Calculated properties

| compound | space group | case | functional | isotropic Eliashberg T<sub>c</sub> (r2SCAN, SOC-corrected where applicable) [K] | T<sub>c</sub> (anisotropic Eliashberg, r2SCAN, any SOC correction included) [K] | electron-phonon coupling parameter λ<sub>el</sub>-ph | logarithmically averaged phonon energy ħω_log [meV] | Sommerfeld coefficient γ (r2SCAN, SOC-corrected where applicable) [mJ/(mol K²)] | defect-free London length λ<sub>L</sub> calculated with r2SCAN, including the spin-orbit correction if any [nm] |
|---|---|---|---|---|---|---|---|---|---|
| MgZr<sub>5</sub>Sb<sub>2</sub> | P-4m2 | spin-orbit: if heavy | Eliashberg theory (on r2SCAN's linear response, with PBEsol's spin-orbit correction) | 2.9 | 3.1 | 0.62 | 14.8 | 21.69 | 77 |